First-principles data

With DFT (PBEsol), we obtain for FeCo$_{3}$Pt$_{4}$Ni$_{6}$ in Pm, monoclinic a magnetic moment per atom of 0.94 Bohr magnetons per atom.